Simulation summary

With LDA, we obtain for A15 V₃Ir (Pm3̄n) (remark: doubtful: it includes the strain energy of another functional's geometry) a formation energy of -0.51 eV/atom.
With RPA@PBEsol, we obtain for Co₂AgAl (P4/mmm) (remark: doubtful: it includes the strain energy of another functional's geometry) a formation energy of 0.07 eV/atom.
With PET-OMAD-S (machine-learned potential), we obtain for Mg₂Zn₂SSe₃ (Cm) a formation energy of -0.98 eV/atom.
With RPA@r2SCAN, we obtain for MgCo₂In (P4/mmm) a formation energy of 0.13 eV/atom.
With PBEsol, we obtain for Nd₂CdHg (P4/mmm) (superlattice period 1 + 1) a formation energy of -0.43 eV/atom.
With PET-OMat-S (machine-learned potential), we obtain for ZrVPt₄Ga₂ (P6̄m2) (superlattice period 1 + 1) a formation energy of -0.71 eV/atom.
With r2SCAN, we obtain for TaNb (R3̄m) a formation energy of 0.11 eV/atom.
Calculations on Fe₂CoNi₂Ir₇ (Cmmm) (superlattice period 1 + 1) with r2SCAN (remark: doubtful) yield a formation energy of -0.02 eV/atom.
Calculations on Ti₅V (P6̄2m) with revTPSS (remark: doubtful: it includes the strain energy of another functional's geometry) yield a formation energy of 0.08 eV/atom.
With PBEsol, we obtain for CoNiInSb (Pmn2₁) a formation energy of -0.11 eV/atom.
With rev-vdW-DF2, we obtain for Mo₂S₂SeTe (P3m1) a formation energy of -0.72 eV/atom.
With PBEsol, we obtain for HfVRuNi (P4mm) a formation energy of -0.32 eV/atom.